aqueous-phase [ReO$_{3}$(O$_{2}$)]−, roughly trigonal bipyramidal, singlet, ligand bound by 2 O; ligand, in any protonation state: peroxide | B3LYP-D4/C-PCM with no outer waters | shortest bond length from Re to the ligand's O: 1.939 Å | longest bond length from Re to the ligand's O: 1.982 Å | shortest bond length from Re to oxo: 1.724 Å | longest bond length from Re to oxo: 1.739 Å